{"formula": "InGaB2N4", "sg": "I-42m", "xc": "PBEsol", "static dielectric constant κ": 13.7}
{"formula": "SrAg6F8", "sg": "R-3", "case": "+3% uniaxial strain along [1-100], other dimensions held", "xc": "PBEsol", "remark": "doubtful", "static dielectric constant κ": 12.4}
{"formula": "Ca4SeSF4", "sg": "C2/m", "xc": "r2SCAN", "static dielectric constant κ": 9.0}
{"formula": "PbMg4SeTe4", "sg": "I4/mmm", "case": "P = 4 GPa", "xc": "r2SCAN", "remark": "doubtful", "static dielectric constant κ": 25.7}